mTASK run on Sc2ZnZr, film with its surfaces parallel to the (110) planes, ca. 9 Å thick, in the ordered crystal's own setting finished: work function = 2.7 eV
HSE run on TeSe [P212121], (010) surface, 16.4 Å film finished: calculated Eg = 0.0 eV; vs experiment: bulk Se0.5Te0.5 (alloy, P3121): optical gap = 0.75 eV (approximate, nominal composition, optical absorption)
r2SCAN+SOC run on Ag5Cu4 [P-3m1], (10-10) facet, 9.6 Å thick film finished: D(E) averaged from about 0.2 eV below to about 0.2 eV above EF = 0.267 states/eV per atom
SevenNet-l3i5 (machine-learned potential) run on Mg3Nb6O11 [P-3m1], silicon-for-oxygen substitution (SiO) (next to 1 Mg and 3 Nb), 1/22 substitution finished: substitution energy = 6.5 eV
GGA-PBEsol run on beta-MoB2 [R-3m], Zr substituting for Mo, 1 in 8 finished: D(E) averaged from about 0.4 eV below to about 0.4 eV above EF = 0.271 states/eV per atom
HSE run on IrCo2Al [P4/mmm], (110) surface, 5.5 Å film (remark: doubtful) finished: D(E) averaged from about 0.2 eV below to about 0.2 eV above EF = 0.292 states/eV per atom, spin polarization near EF = 36.03 %
r²SCAN run on GaNb6Ti [Amm2], tungsten-for-titanium substitution (WTi), 1/4 substitution finished: unit cell dimension a = 3.375 Å, length of lattice vector b = 9.086 Å, c-axis lattice parameter = 9.135 Å, average distance from the dopant site to its 14 nearest neighbors = 3.005 Å, ΔV_atom/V_atom = -0.218 %
PET-OMAD-S (machine-learned potential) run on In4Pd3Pt [R-3m], neutral missing indium atom (VIn) (next to 5 Pd and 3 Pt), 32-atom supercell, referenced to the pure elements finished: formation energy = 1.3 eV
r²SCAN run on Sc2Cu4AlGa5 [Cmmm] (remark: doubtful: the cell and its end members may not have kept one structure) finished: alloy formation enthalpy from the P6/mmm parent compounds ScCu2Al3 and ScCu2Ga3 = -8.419 meV per atom
GGA-PBEsol run on AlFe3Hf2 [P63/mmc] finished: D(E) averaged from about 0.4 eV below to about 0.4 eV above EF = 0.663 states/eV per atom, spin polarization near EF = 4.43 %, max. atomic spin moment ms = 1.439 Bohr magnetons
r²SCAN run on BiPSc2 [P63/mmc], (11-20) facet, 7.6 Å thick film finished: ⟨dNN⟩ = 2.661 Å, geometric slab thickness excluding atomic radii = 6.524 Å, min. internuclear distance = 2.578 Å
r2SCAN+D4 run on Si2S3Se [Cm] finished: E_form = -0.7 eV atom⁻¹
r²SCAN run on CoFe2Nb3Ti6 [Cmmm] (remark: doubtful) finished: E_form = -0.1 eV atom⁻¹
r²SCAN run on CrTi [P63/mmc], iron-for-chromium substitution (FeCr), 1/18 substitution finished: unit cell dimension a = 4.860 Å, c-axis lattice parameter = 8.250 Å, average distance from the dopant site to its 6 nearest neighbors = 2.453 Å, ΔV_atom/V_atom = -0.372 %
r²SCAN run on AgCu [P4mm] finished: D(E) averaged from about 0.4 eV below to about 0.4 eV above EF = 0.273 states/eV per atom
GGA-PBEsol run on BiCs2O10SbSr4 [C2/m] finished: E_form = -2.2 eV atom⁻¹
HSE run on Al12W [Im-3], cadmium-for-aluminum substitution (CdAl), 1/24 substitution finished: D(E) averaged from about 0.4 eV below to about 0.4 eV above EF = 0.305 states/eV per atom
PET-OMAD-S (machine-learned potential) run on Cr3Si-type AlNb3, beryllium-for-aluminum substitution (BeAl), 1/8 substitution finished: substitution energy = 1.1 eV
HSE run on Hf3Fe2Cu [P4/mmm] finished: D(E) averaged from about 0.2 eV below to about 0.2 eV above EF = 0.378 states/eV per atom
DFT-LDA run on BO3Sb, 2D sheet finished: EA = 2.5 eV
AM05 run on Fe2Sb3 [R-3c], (10-11) facet, 10.4 Å thick film (remark: doubtful: it includes the strain energy of another functional's geometry) finished: surface formation energy = 1.3 J/m²
r²SCAN run on CoIr9Ti2 [P4/mmm] (remark: not the ground state) finished: D(E) averaged from about 0.4 eV below to about 0.4 eV above EF = 0.749 states/eV per atom, spin polarization near EF = 2.24 %, max. atomic spin moment ms = 2.025 Bohr magnetons
SevenNet-l3i5 (machine-learned potential) run on C2Nb4PSn [P-6m2] finished: minimum optical phonon frequency ω_min at the Γ point (imaginary modes negative) = 66.09 cm-1
PET-MAD-S 1.6 (machine-learned potential) run on ScHfIr2 [P4/mmm], (110) surface, 6.6 Å film finished: surface formation energy = 2.0 J/m²